| Formula | Space group | Method | Reduction in Eg,dir − Eg (HSE06) for a 1% increase in volume [meV] |
|---|---|---|---|
| Rh2O3 | Immm | derived from HSE06 under pressure (with r²SCAN's cells and pressures) | 0.000 |